Calculated properties

| Crystal | Symmetry | Functional | Result |
|---|---|---|---|
| FeLa | Cmcm | r²SCAN | atomic volume 24.8 Å³/atom |
| Zn$_{6}$Au$_{8}$TiHf | Cmmm | mBEEF | mean density of states in a window of roughly ±0.4 eV centred on E$_{F}$ 0.428 states/eV per atom |